Calculated properties

| compound | functional | energy barrier for O2 dissociation [eV] | dissociative chemisorption energy ΔE_diss of O2 [eV] |
|---|---|---|---|
| O2 on Co(0001), with oxygen at 1/2 ML | PET-MAD (a learned potential) | 0.00 | -4.82 |